one-shot HSE06 on r2SCAN+rVV10 orbitals and geometries predicts that a slab model of the tetragonal HfO2 (101) surface (P42/nmc, free-standing, 6 cation layers) (indexed on a 3.6 × 3.6 × 5.2 Å cell, with 2 H2O taken up on each face, doped with 2 Al for Hf and 1 O vacancy per 45 Å² cell, dopants in the outermost cation layer at the face with the lower vacuum level before doping) (remark: not checked against measurements; includes the doped film's leaving its phase) has a solution energy (taking up corundum and giving off monoclinic HfO2) of -0.031 eV per Al.